Calculations on a surface Ir atom (bonded to 9 Ir, and to C of the adsorbate; 0.2 Å above the adsorbate-free surface's top heavy atom; one of 2 alike) beside the adsorbed product of the step W(CO)5* → W(CO)4* + CO* (earlier: W(CO)6 dissociates at its bond to CO) on bare Ir(111) (coverage 0.98 per nm²) with r²SCAN+rVV10 (remark: the product may have lower forms) yield a shortest bond length Ir-Ir of 2.72 Å, a longest bond length Ir-Ir of 2.86 Å and a bond length Ir-C (to the adsorbate) of 1.83 Å.